{"compound": "trigonal Hf2 N3 Ra1", "space_group": "P3̄m1, trigonal", "method": "r2SCAN meta-GGA", "volume [A^3/atom]": 14.8}
{"compound": "monoclinic Ga1 Te5 Y5", "space_group": "C2/m, monoclinic", "method": "r²SCAN+rVV10", "compression modulus [GPa]": 51}
{"compound": "cubic Mg23 Y6", "space_group": "Fm3̄m, cubic", "method": "r2SCAN meta-GGA", "D_calc [g/cm^3]": 2.53, "signed distance to the hull of all other phases (positive above) [meV per atom]": 13, "atomisation energy per atom [eV atom⁻¹]": 2.29, "density of states at the Fermi energy [per eV per atom]": 0.58}
{"compound": "tetragonal As1 Ba2 K1 O5", "space_group": "I4/mcm, tetragonal", "method": "r²SCAN+U ΔSCF, scaled to measurement", "remark": "in a strongly distorted host", "predicted lowest Ce³⁺ 4f → 5d excitation energy [eV]": 2.77}
{"compound": "orthorhombic In2 O19 Zn16", "space_group": "Immm, orthorhombic", "method": "r2SCAN meta-GGA", "D_calc [g/cm^3]": 6.11, "signed distance to the hull of all other phases (positive above) [meV per atom]": 77, "atomisation energy per atom [eV atom⁻¹]": 3.81}
{"compound": "Si2OSeS2", "space_group": "P-4n2", "method": "HSE06 hybrid DFT", "computed smallest direct gap [eV]": 3.50, "computed SOC-corrected band gap [eV]": 3.42}
{"compound": "(201̄) monoclinic La3 Nb8 O24 surface", "space_group": "C2/m, monoclinic", "method": "r2SCAN meta-GGA", "E_surf [J/m2]": 1.05}
{"compound": "ZrFe4Si2", "space_group": "Pnnm", "method": "r2SCAN meta-GGA", "formation energy from the elements [eV atom⁻¹]": -0.41}
{"compound": "PrNiRhAs2", "space_group": "P4/nmm", "system": "(112) surface", "method": "RPBE", "adsorption energy of atomic hydrogen at the GGA-RPBE level [eV]": -0.40, "ΔE_OH* (RPBE) [eV]": -0.45, "ΔE(*H) − ΔE(*OH) (GGA-RPBE) [eV]": 0.05}
{"compound": "Mg2HfSe4", "space_group": "P4122", "method": "r²SCAN+rVV10", "volume [A^3/atom]": 24.5}
{"compound": "rhombohedral F48 Mg8 Pb1 Si7", "space_group": "R3̄, rhombohedral", "method": "HSE06 hybrid DFT", "computed energy gap [eV]": 6.34}
{"compound": "Cs6KCaV2SbO8", "space_group": "P63/mmc", "method": "r2SCAN meta-GGA", "net spin moment [Bohr magnetons per atom]": 0.00}
{"compound": "wurtzite InSb", "space_group": "P63mc", "method": "the study of doping limits (r²SCAN+rVV10, against HSE06's band edges)", "p-type doping limit relative to the valence band maximum [eV]": -0.77, "EC − EF at the n-type doping limit [eV]": -0.71}
{"compound": "cubic Ir1 Zr3", "space_group": "Pm3̄n, cubic", "method": "r2SCAN meta-GGA", "D_calc [g/cm^3]": 9.80, "atomisation energy per atom [eV atom⁻¹]": 6.52, "density of states at the Fermi energy [per eV per atom]": 1.195}
{"compound": "tetragonal Ag15 Au1 B8 Ga8 O32", "space_group": "I4̄, tetragonal", "method": "r²SCANh", "computed energy gap [eV]": 1.35}
{"compound": "orthorhombic strontium nitride fluoride (Sr₂NF)", "space_group": "Pnma, orthorhombic", "system": "(101) facet", "method": "r2SCAN meta-GGA", "remark": "on (101), C next to Sr, H to N and Sr", "r2SCAN activation energy for CH₄ dissociation from the gas phase [eV]": 0.29, "dissociation barrier of adsorbed CH₄ (r2SCAN) [eV]": 0.43, "CH₄ dissociation TS energy (r2SCAN) [eV]": 0.29}
{"compound": "orthorhombic As1 S6 Sb3", "space_group": "Pmc2₁, orthorhombic", "method": "HSE06 hybrid DFT", "computed smallest direct gap [eV]": 1.47}
{"compound": "(101̄) monoclinic Cd15 Ge8 P32 Pb1 Si8 surface", "space_group": "P2, monoclinic", "method": "r2SCAN meta-GGA", "E_surf [J/m2]": 0.70}
{"compound": "cubic In3 O6 Rh1", "space_group": "Ia3̄, cubic", "method": "r2SCAN meta-GGA", "EST(h⁺) [eV]": 0.08, "hole polaron level depth (ε_pol − E_VBM) [eV]": 0.41}
{"compound": "triclinic Mo1 O28 Si8 Y7", "space_group": "P1, triclinic", "method": "r2SCAN meta-GGA", "formation energy from the elements [eV atom⁻¹]": -3.35}
{"compound": "Ti7WC8", "space_group": "P63/mmc", "method": "r2SCAN meta-GGA", "net spin moment [Bohr magnetons per atom]": 0.00}
{"compound": "tetragonal In1 Mn1 N2", "space_group": "I4̄2d, tetragonal", "method": "r2SCAN meta-GGA", "volume [A^3/atom]": 13.7}
{"compound": "orthorhombic Ba1 Be1 F2 H2", "space_group": "Pnma, orthorhombic", "method": "r²SCAN0", "computed energy gap [eV]": 6.30}
{"compound": "orthorhombic Hf11 N12", "space_group": "Cmcm, orthorhombic", "system": "no spin", "method": "r2SCAN meta-GGA", "volume [A^3/atom]": 11.7}
{"compound": "TaRhGe", "space_group": "Pnma", "method": "r2SCAN meta-GGA", "net spin moment [Bohr magnetons per atom]": 0.00}
{"compound": "triclinic Mo2 Ru1 Te4", "space_group": "P1̄, triclinic", "method": "HSE06 hybrid DFT", "computed smallest direct gap [eV]": 0.44}
{"compound": "(101) orthorhombic Al2 O6 Te1 surface", "space_group": "Pnma, orthorhombic", "system": "another cut", "method": "r2SCAN meta-GGA", "E_surf [J/m2]": 1.28}
{"compound": "tetragonal F2 Hg3 O2", "space_group": "P4₂/mbc, tetragonal", "method": "r2SCAN meta-GGA", "net spin moment [Bohr magnetons per atom]": 0.00}
{"compound": "monoclinic Ag1 Al1 Ta1", "space_group": "P2/m, monoclinic", "method": "r2SCAN meta-GGA", "volume [A^3/atom]": 16.8}
{"compound": "tetragonal Ba4 Hf5 K1 N10", "space_group": "P4/n, tetragonal", "system": "neutral missing nitrogen atom", "method": "r2SCAN meta-GGA", "vacancy-induced change in total magnetic moment [μ_B]": 0.99}
{"compound": "Pr3Sm2Ge3", "space_group": "P63/mcm", "system": "(10-10) surface", "method": "DFT (PBEsol)", "E_surf [J/m2]": 1.10}
{"compound": "rhombohedral I6 Sb1 Y1", "space_group": "R3, rhombohedral", "method": "the study of doping limits (r²SCAN+rVV10, against HSE06's band edges)", "p-type doping limit relative to the valence band maximum [eV]": 0.12, "EC − EF at the n-type doping limit [eV]": 1.23}